DFT results

Crystal & System & Method & Remark & Result \\
\hline
rutile TiO2 supercell (16 formula units) containing 1 oxygen vacancy and 2 Al substituting for Ti & lowest arrangement found, (101) film strained 50% of the way to the lattice of RuO2, space group P1, the ideal rutile cell's axes, single domain at 0 K and fixed strain & LDA & the same calculation in r2SCAN+rVV10 missed its lab check; the rutile cell can't hold a distortion that may lower it; for one orientation of the dopants; the cell is polar, so this may be a frozen ferroelectric's response; undoped rutile TiO2 comes out much too soft & mean static relative permittivity 162; total (electronic + ionic) out-of-plane dielectric constant 269; static k-value in the a direction 76.8; static relative permittivity along the b axis 70.9; c-axis static dielectric constant 338 \\
TiO2:Dy,Ta (rutile, 1 Dy_Ti + 1 Ta_Ti in 8 f.u.) & most stable configuration found, fully relaxed cell, monoclinic Cm, parent rutile axes with a ≤ b, monodomain, constant strain, T = 0 K & GGA-PBEsol & the same calculation in r2SCAN+rVV10 missed its lab check; a very soft mode makes the permittivity uncertain along one axis; the cell is polar, so this may be a frozen ferroelectric's response; undoped rutile TiO2 comes out much too soft & mean static relative permittivity 194; static k-value in the a direction 241; static relative permittivity along the b axis 241; c-axis static dielectric constant 101 \\
anatase-structured TiO2 & (100) film at -3% biaxial strain, space group Imma, the ideal anatase cell's axes, single domain at 0 K and fixed strain & GGA-PBEsol & the same calculation in r2SCAN+rVV10 missed its lab check; its symmetry isn't settled & mean static relative permittivity 61.1; total (electronic + ionic) out-of-plane dielectric constant 121; static k-value in the a direction 121; static relative permittivity along the b axis 37.8; c-axis static dielectric constant 24.1 \\
Nd-doped m-Hf0.5Zr0.5O2 (P21/c), 12.5 cat% Nd, with 3.12% compensating O vacancies & unstressed, disorder represented by a single Hf14Zr14Nd4O62 quasirandom cell & GGA-PBEsol & - & mean static dielectric constant at fixed strain 19.8; lowest principal clamped static permittivity ε^S 16.9; intermediate principal static dielectric constant (strain-clamped) 20.3; largest principal static ε_r at constant strain 22.1 \\